DFT results

With HSE06 on r2SCAN geometries, we obtain for a Ga atom (bonded to 5 O; to 4 O without the defect; 2.51 Å from the defect) at interstitial H (charge -1; as a hydroxyl; nearest metals Zn at 2.1 Å, Ga at 2.3 Å, Ga at 2.5 Å, In at 2.9 Å and In at 3.2 Å) in a-InGaZnO4 (cooling rate 270 K/ps) (remark: such values missed their lab check; a learned potential made the glass; metals trap two of the electrons, and in HSE06 such forms are almost never as stable as charge +1; includes a lasting rearrangement of the glass) a ⁷¹Ga quadrupole coupling constant (C_Q) of -17.4 MHz.